* H at the Σ27 (115)[1-10] symmetric tilt grain boundary of fcc Cu, 1.0 at/nm² of solute: RPBE (remark: the same calculation in r2SCAN missed its lab check; may depend on the cell's size) solute segregation energy from its most stable site in bulk Cu to the most favourable segregation site (negative for exothermic segregation) -0.10 eV